Calculated properties

DFT (r2SCAN) predicts that orthorhombic WCr2B4 [Immm] has a W 5d projected DOS at the Fermi level (states/eV per W atom) of 0.36, a Cr 3d projected DOS at the Fermi level (states/eV per Cr atom) of 0.67 and a B 2p projected DOS at the Fermi level (states/eV per B atom) of 0.070.
DFT (r2SCAN) gives tetragonal TiNbV [P4/nmm] a Ti 3d projected DOS at the Fermi level (states/eV per Ti atom) of 1.01, a Nb 4d projected DOS at the Fermi level (states/eV per Nb atom) of 1.03 and a V 3d projected DOS at the Fermi level (states/eV per V atom) of 0.51.
r2SCAN+rVV10 predicts that monoclinic Au2P2Se6 [C2/m] has an Au 5d projected DOS at the Fermi level (states/eV per Au atom) of 0.28, a P 3p projected DOS at the Fermi level (states/eV per P atom) of 0.038 and a Se 4p projected DOS at the Fermi level (states/eV per Se atom) of 0.27.
DFT (r2SCAN) predicts that Au4GeP10 [R3m] has an Au 5d projected DOS at the Fermi level (states/eV per Au atom) of 0.071, a Ge 4s projected DOS at the Fermi level (states/eV per Ge atom) of 0.083, a Ge 4p projected DOS at the Fermi level (states/eV per Ge atom) of 0.087 and a P 3p projected DOS at the Fermi level (states/eV per P atom) of 0.075.
DFT (r2SCAN) predicts that tetragonal NbPd2Pt [I4/mmm] has a Nb 4d projected DOS at the Fermi level (states/eV per Nb atom) of 1.10, a Pd 4d projected DOS at the Fermi level (states/eV per Pd atom) of 0.17 and a Pt 5d projected DOS at the Fermi level (states/eV per Pt atom) of 0.23.
DFT (r2SCAN) gives rhombohedral Ti3VFe8 [R3m] a Ti 3d projected DOS at the Fermi level (states/eV per Ti atom) of 1.02, a V 3d projected DOS at the Fermi level (states/eV per V atom) of 1.62 and a Fe 3d projected DOS at the Fermi level (states/eV per Fe atom) of 0.62.
DFT (r2SCAN) predicts that cubic HfCoPdAl [F-43m] has a Hf 5d projected DOS at the Fermi level (states/eV per Hf atom) of 0.50, a Co 3d projected DOS at the Fermi level (states/eV per Co atom) of 0.30, a Pd 4d projected DOS at the Fermi level (states/eV per Pd atom) of 0.19 and an Al 3p projected DOS at the Fermi level (states/eV per Al atom) of 0.22.
DFT (r2SCAN) predicts that monoclinic BaCuUS4 [P2_1/m] has a Ba 5d projected DOS at the Fermi level (states/eV per Ba atom) of 0.009, a Cu 3d projected DOS at the Fermi level (states/eV per Cu atom) of 0.078, a U 6d projected DOS at the Fermi level (states/eV per U atom) of 0.011, a U 5f projected DOS at the Fermi level (states/eV per U atom) of 0.48 and a S 3p projected DOS at the Fermi level (states/eV per S atom) of 0.071.
r2SCAN+U predicts that Fe3Sb(PO4)6 [R3] has a Fe 3d projected DOS at the Fermi level (states/eV per Fe atom) of 0.081, a Sb 5s projected DOS at the Fermi level (states/eV per Sb atom) of 0.001, a Sb 5p projected DOS at the Fermi level (states/eV per Sb atom) of 0.003, a P 3p projected DOS at the Fermi level (states/eV per P atom) of 0.006 and an O 2p projected DOS at the Fermi level (states/eV per O atom) of 0.30.
r2SCAN+rVV10 predicts that rhombohedral LaEuTe2 [R-3m] has a La 5d projected DOS at the Fermi level (states/eV per La atom) of 0.99, a La 4f projected DOS at the Fermi level (states/eV per La atom) of 0.17, a Eu 5d projected DOS at the Fermi level (states/eV per Eu atom) of 0.41, a Eu 4f projected DOS at the Fermi level (states/eV per Eu atom) of 0.17, a Te 5s projected DOS at the Fermi level (states/eV per Te atom) of 0.003 and a Te 5p projected DOS at the Fermi level (states/eV per Te atom) of 0.070.
DFT (r2SCAN) predicts that Y2Co2Ge3 [Cmcm] has an Y 4d projected DOS at the Fermi level (states/eV per Y atom) of 0.35, a Co 3d projected DOS at the Fermi level (states/eV per Co atom) of 0.40, a Ge 4s projected DOS at the Fermi level (states/eV per Ge atom) of 0.010 and a Ge 4p projected DOS at the Fermi level (states/eV per Ge atom) of 0.12.
r2SCAN+rVV10 predicts that AuGa2Se4 [P-42m] has an Au 5d projected DOS at the Fermi level (states/eV per Au atom) of 0.58, a Ga 4s projected DOS at the Fermi level (states/eV per Ga atom) of 0.009, a Ga 4p projected DOS at the Fermi level (states/eV per Ga atom) of 0.045 and a Se 4p projected DOS at the Fermi level (states/eV per Se atom) of 0.66.
DFT (r2SCAN) predicts that monoclinic Y3RuAl3 [C2/m] has an Y 4d projected DOS at the Fermi level (states/eV per Y atom) of 0.78, a Ru 4d projected DOS at the Fermi level (states/eV per Ru atom) of 0.54 and an Al 3p projected DOS at the Fermi level (states/eV per Al atom) of 0.38.
r2SCAN+rVV10 gives Y5Zn2Te2 [Cmcm] an Y 4d projected DOS at the Fermi level (states/eV per Y atom) of 1.00, a Zn 3d projected DOS at the Fermi level (states/eV per Zn atom) of 0.018, a Te 5s projected DOS at the Fermi level (states/eV per Te atom) of 0.011 and a Te 5p projected DOS at the Fermi level (states/eV per Te atom) of 0.046.
DFT (r2SCAN) predicts that monoclinic La5Pd5Ag2 [C2/m] has a La 5d projected DOS at the Fermi level (states/eV per La atom) of 0.86, a La 4f projected DOS at the Fermi level (states/eV per La atom) of 0.090, a Pd 4d projected DOS at the Fermi level (states/eV per Pd atom) of 0.11 and an Ag 4d projected DOS at the Fermi level (states/eV per Ag atom) of 0.040.
r2SCAN+rVV10 gives orthorhombic Ag3HfCl8 [C222] an Ag 4d projected DOS at the Fermi level (states/eV per Ag atom) of 0.63, a Hf 5d projected DOS at the Fermi level (states/eV per Hf atom) of 0.039 and a Cl 3p projected DOS at the Fermi level (states/eV per Cl atom) of 0.29.
DFT (r2SCAN) predicts that monoclinic Sc5Co2 [C2/c] has a Sc 3d projected DOS at the Fermi level (states/eV per Sc atom) of 1.09 and a Co 3d projected DOS at the Fermi level (states/eV per Co atom) of 0.41.
DFT (r2SCAN) predicts that SrAu3Sc4O12 [Im-3] has a Sr 4d projected DOS at the Fermi level (states/eV per Sr atom) of 0.14, an Au 5d projected DOS at the Fermi level (states/eV per Au atom) of 0.73, a Sc 3d projected DOS at the Fermi level (states/eV per Sc atom) of 0.023 and an O 2p projected DOS at the Fermi level (states/eV per O atom) of 0.42.
DFT (r2SCAN) gives tetragonal Y2RuIr3Ga4 [P-4m2] an Y 4d projected DOS at the Fermi level (states/eV per Y atom) of 0.44, a Ru 4d projected DOS at the Fermi level (states/eV per Ru atom) of 0.57, an Ir 5d projected DOS at the Fermi level (states/eV per Ir atom) of 0.39, a Ga 4s projected DOS at the Fermi level (states/eV per Ga atom) of 0.052 and a Ga 4p projected DOS at the Fermi level (states/eV per Ga atom) of 0.31.
DFT (r2SCAN) gives ScZrPTe [R3m] a Sc 3d projected DOS at the Fermi level (states/eV per Sc atom) of 0.23, a Zr 4d projected DOS at the Fermi level (states/eV per Zr atom) of 0.39, a P 3p projected DOS at the Fermi level (states/eV per P atom) of 0.018, a Te 5s projected DOS at the Fermi level (states/eV per Te atom) of 0.002 and a Te 5p projected DOS at the Fermi level (states/eV per Te atom) of 0.025.
DFT (r2SCAN) predicts that Pu2Pt2In [P4/mbm] has a Pu 6d projected DOS at the Fermi level (states/eV per Pu atom) of 0.45, a Pu 5f projected DOS at the Fermi level (states/eV per Pu atom) of 1.61, a Pt 5d projected DOS at the Fermi level (states/eV per Pt atom) of 0.15, an In 5s projected DOS at the Fermi level (states/eV per In atom) of 0.039 and an In 5p projected DOS at the Fermi level (states/eV per In atom) of 0.33.
DFT (r2SCAN) gives rhombohedral HfZrCN [R3m] a Hf 5d projected DOS at the Fermi level (states/eV per Hf atom) of 0.29, a Zr 4d projected DOS at the Fermi level (states/eV per Zr atom) of 0.40, a C 2p projected DOS at the Fermi level (states/eV per C atom) of 0.10 and a N 2p projected DOS at the Fermi level (states/eV per N atom) of 0.12.
DFT (r2SCAN) gives orthorhombic LaNi [Pnma] a La 5d projected DOS at the Fermi level (states/eV per La atom) of 0.83, a La 4f projected DOS at the Fermi level (states/eV per La atom) of 0.077 and a Ni 3d projected DOS at the Fermi level (states/eV per Ni atom) of 0.34.
DFT (r2SCAN) predicts that tetragonal Sc2NiPtC [P4/mmm] has a Sc 3d projected DOS at the Fermi level (states/eV per Sc atom) of 0.51, a Ni 3d projected DOS at the Fermi level (states/eV per Ni atom) of 0.72, a Pt 5d projected DOS at the Fermi level (states/eV per Pt atom) of 0.19 and a C 2p projected DOS at the Fermi level (states/eV per C atom) of 0.35.